Calculated properties

Task: estimate the B3LYP result for fluorite terbium dioxide [Fm3̄m, cubic] (4f electrons not frozen in the core).
Answer: spin moment of terbium 6.52 μ_B
Measurements on TbO2 (Fm-3m) find an ordered moment of 6.25 μB (for Tb).

Task: estimate the LDA result for hcp Tb [P63/mmc] (remark: 4f moments left out).
Answer: spin moment of terbium 0.00 μ_B
In experiments on it, the ordered moment is 9.5 μB (hcp, for Tb, neutron diffraction).